DFT (r2SCAN) run on C1 Ge3 (P-4m2, tetragonal) finished: atomic volume = 17.0 Å^3/atom
SCAN run on Mn1 O1 (I-4m2, tetragonal) finished: highest spin moment of any atom = 4.322 μ_B [observed: Mn1 O1 (Fm-3m): ordered moment = 4.79 μB (for Mn)]
CHGNet 0.3.0 (machine-learned potential) run on Cr1 F6 Sn1 (R-3, rhombohedral) finished: atomic volume = 14.5 Å^3/atom
MACE-MPA-0 (machine-learned potential) run on Ga2 La1 O6 Y1 (P4/mmm, tetragonal) finished: GH = 93.66 GPa, polycrystalline Young's modulus (Hill) = 240.8 GPa, stiffness matrix element C11 = 305.9 GPa, stiffness matrix element C12 = 128.4 GPa, stiffness matrix element C13 = 124.5 GPa, stiffness matrix element C33 = 317.8 GPa
SCAN run on YScIn2N4 (Imma), Imma order with 46% unlike pairs (remark: doubtful: it includes the strain energy of another functional's geometry) finished: formation energy per atom = -0.99 eV atom⁻¹
hybrid DFT (HSE06) run on C1 N8 Si5 (F-43m, cubic) finished: calculated electronic band gap = 3.34 eV
DFT (r2SCAN) run on Br1 Ge1 I1, freestanding sheet, under an in-plane biaxial strain of +1.5% (remark: doubtful) finished: EA = 4.23 eV
PET-OMat-S (machine-learned potential) run on tetragonal SrHfO3, biaxially strained by +4.5% in the (001) plane finished: atomic volume = 14.9 Å^3/atom
PBEsol+D3(BJ) run on Ga2 S1 Se1, freestanding sheet finished: calculated minimum direct energy gap = 2.006 eV
HSEsol run on Hf1 S1 Se1, freestanding sheet, under an in-plane biaxial strain of +0.75% finished: calculated minimum direct energy gap = 2.339 eV
revTPSS run on O6 Pb2 Ti1 Zr1 (Amm2, orthorhombic) finished: hole effective mass (harmonic mean over directions) = 0.537 m_e
PET-OMat-S (machine-learned potential) run on Al2 In1 N5 Sc2 (C2/m, monoclinic) (remark: without LO-TO splitting) finished: highest Γ-point phonon frequency = 654 cm^-1